Calculated properties

With r2SCAN+rVV10, we obtain for a free-standing (11-20) film of 8 cation layers cut from wurtzite (P63mc) AlN (bare) (remark: not checked against measurements) a surface stress component parallel to the 4.97 Å lattice vector (positive = tensile) of -0.79 N/m, a surface stress perpendicular to the 4.97 Å cell edge (tensile positive) of -0.79 N/m and an absolute shear surface stress along the 4.97 Å lattice vector of 0.00 N/m.